DFT results

S diffusing along the Σ7 (321) grain boundary with symmetric tilt about [-111] in face-centred cubic Rh
functional: RPBE
remark: the same calculation in r2SCAN missed its lab check
E<sub>m</sub>(S_Rh–V_Rh) along [-111]: 0.88 eV
E<sub>m</sub>(S_Rh–V_Rh) along [1-45]: 1.16 eV
E<sub>m</sub> of the S interstitial/interstitialcy along [-111]: 1.17 eV
E<sub>m</sub> of the S interstitial/interstitialcy along [1-45]: 1.62 eV